Sb2Se2Te in R-3m, S substituting for Te, 1 in 7 | SCAN+rVV10 (remark: doubtful: it includes the strain energy of another functional's geometry) | substitutional energy: -0.21 eV
Zr2InGa2 in No. 127, Ge-on-Ga substitution, 1 out of 12 | r²SCAN+SOC (remark: doubtful: it includes the strain energy of another functional's geometry) | substitutional energy: 0.15 eV